Calculated properties

Zr2SiGeO8 in I-4m2 was studied in G0W0+BSE, where its E_b (lowest direct exciton) equals 0.989 eV, its lowest bright exciton energy equals 6.150 eV and its BSE refractive index at 589 nm equals 1.980.
Within G0W0+BSE, a two-dimensional structure of orthorhombic GaSeF in Pnnm (1 layer) is found to have an E_b (lowest direct exciton) of 1.071 eV and a lowest bright exciton energy of 4.545 eV.
Within G0W0+BSE, monoclinic NaBaBO3 in C2/m is found to have an E_b (lowest direct exciton) of 0.781 eV and a BSE refractive index at 589 nm of 1.791.
Within HSE06+BSE, a sheet of HfSnS4 in Pmc21 (1 layer) is found to have an E_b (lowest direct exciton) of 0.588 eV and a lowest bright exciton energy of 1.378 eV.
Within HSE06+BSE, SrO3 in Aea2 is found to have an E_b (lowest direct exciton) of 2.503 eV.
Within HSE06+BSE, tetragonal Y2NbVO8 (yttrium niobium vanadium oxide) in I-4m2 is found to have an E_b (lowest direct exciton) of 1.575 eV, a lowest bright exciton energy of 3.905 eV and a BSE refractive index at 589 nm of 2.063.
MgHfTiO5 in Cmc21 was studied in HSE06+BSE, where its E_b (lowest direct exciton) equals 1.059 eV, its lowest bright exciton energy equals 3.968 eV and its BSE refractive index at 589 nm equals 2.113.
A two-dimensional structure of orthorhombic InAlS3 (indium aluminum sulfide) in Cmc2_1 (1 layer) was studied in HSE06+BSE, where its E_b (lowest direct exciton) equals 0.757 eV and its lowest bright exciton energy equals 2.603 eV.
tetragonal Sc2VAsO8 in I-4m2 was studied in HSE06+BSE, where its E_b (lowest direct exciton) equals 1.193 eV, its lowest bright exciton energy equals 4.180 eV and its BSE refractive index at 589 nm equals 2.173.
The (001) surface of CsAuTe in Pmma (7.3 Å film) was studied in HSE06+BSE, where its E_b (lowest direct exciton) equals 0.951 eV.
Within HSE06+BSE, orthorhombic Al4ZrSiO10 in Amm2 is found to have an E_b (lowest direct exciton) of 0.968 eV, a lowest bright exciton energy of 5.495 eV and a BSE refractive index at 589 nm of 1.873.
Within HSE06+BSE, BaZrO3 in I4/mcm is found to have an E_b (lowest direct exciton) of 0.507 eV and a BSE refractive index at 589 nm of 2.170.
Within HSE06+BSE, rhombohedral Sr2MgV2O8 (strontium magnesium vanadium oxide) in R-3m is found to have an E_b (lowest direct exciton) of 1.857 eV, a lowest bright exciton energy of 3.637 eV and a BSE refractive index at 589 nm of 2.042.
A two-dimensional structure of hexagonal TeAsCl in P6_3mc (1 layer) was studied in HSE06+BSE, where its E_b (lowest direct exciton) equals 0.514 eV and its lowest bright exciton energy equals 2.240 eV.
Within G0W0+BSE, a sheet of MoSeTe in P63mc (1 layer) is found to have an E_b (lowest direct exciton) of 0.453 eV and a lowest bright exciton energy of 1.744 eV.
A two-dimensional structure of orthorhombic HRhS2 in Pmn2_1 (1 layer) was studied in G0W0+BSE, where its E_b (lowest direct exciton) equals 0.425 eV and its lowest bright exciton energy equals 1.277 eV.
Within HSE06+BSE, ScAsO4 in Cmcm is found to have an E_b (lowest direct exciton) of 0.722 eV and a BSE refractive index at 589 nm of 1.976.
Within HSE06+BSE, the (11-20) surface of NaHS in R3m (6.6 Å film) is found to have an E_b (lowest direct exciton) of 1.403 eV and a lowest bright exciton energy of 2.830 eV.
A sheet of ZrSHCl in R3m (1 layer) was studied in HSE06+BSE, where its E_b (lowest direct exciton) equals 0.986 eV and its lowest bright exciton energy equals 2.152 eV.
Within G0W0+BSE, CrVO4-type indium orthovanadate is found to have an E_b (lowest direct exciton) of 1.076 eV, a lowest bright exciton energy of 4.623 eV and a BSE refractive index at 589 nm of 1.996.
monoclinic CaMg3O12 (calcium magnesium oxide) in C2 was studied in HSE06+BSE, where its E_b (lowest direct exciton) equals 2.809 eV.
Within HSE06+BSE, a two-dimensional structure of trigonal CdI2 (cadmium diiodide) in P-3m1 (1 layer) is found to have an E_b (lowest direct exciton) of 1.141 eV and a lowest bright exciton energy of 2.957 eV.
orthorhombic ScAsSe (001) in Pnma (4.5 Å film) was studied in HSE06+BSE, where its E_b (lowest direct exciton) equals 0.636 eV.
rhombohedral H6SeSBr2 in R3m was studied in HSE06+BSE, where its E_b (lowest direct exciton) equals 0.758 eV, its lowest bright exciton energy equals 4.857 eV and its BSE refractive index at 589 nm equals 2.232.
Within HSE06+BSE, a (100)-oriented surface of orthorhombic HfO2 (hafnium(IV) oxide) in Pmn2_1 (3.4 Å film) is found to have an E_b (lowest direct exciton) of 1.982 eV and a lowest bright exciton energy of 3.690 eV.
Cs2CaI4 in I4/mmm was studied in HSE06+BSE, where its E_b (lowest direct exciton) equals 0.808 eV and its BSE refractive index at 589 nm equals 1.989.
Within HSE06+BSE, a two-dimensional structure of monoclinic ZrICl in C2/m (1 layer) is found to have an E_b (lowest direct exciton) of 0.613 eV and a lowest bright exciton energy of 0.777 eV.
tetragonal CaTeMoO6 in P-42_1m was studied in HSE06+BSE, where its E_b (lowest direct exciton) equals 0.798 eV, its lowest bright exciton energy equals 3.591 eV, its onset of the high-absorption region (α ≥ 10/μm) equals 3.455 eV, its optical reflectance for 589 nm light equals 15.60 % and its refractive index n (λ = 589 nm) equals 2.305.
Within HSE06+BSE, a (100) film of Rb2AuCuTe2 (about 8 Å thick (on the ordered crystal's own axes)) is found to have an E_b (lowest direct exciton) of 0.944 eV and a lowest bright exciton energy of 1.238 eV.
cubic Na2MnH6 (sodium manganese hydride) in Fm-3m was studied in HSE06+BSE, where its E_b (lowest direct exciton) equals 2.435 eV and its lowest bright exciton energy equals 1.999 eV.
Within HSE06+BSE, fergusonite lutetium orthoniobate (remark: doubtful) is found to have an E_b (lowest direct exciton) of 0.838 eV, a lowest bright exciton energy of 4.975 eV and a BSE refractive index at 589 nm of 2.237.
A two-dimensional structure of rhombohedral BSe (boron monoselenide) in R3m (1 layer) was studied in HSE06+BSE, where its E_b (lowest direct exciton) equals 0.833 eV and its lowest bright exciton energy equals 3.251 eV.